When RuO3(OH)* dissociation to RuO4* + H* at the (10-15) surface of ruthenium is calculated with r2SCAN+rVV10//rev-vdW-DF2 (remark: the same calculation in rev-vdW-DF2 missed its lab check), the transition-state energy relative to the adsorbed reactant is 1.08 eV.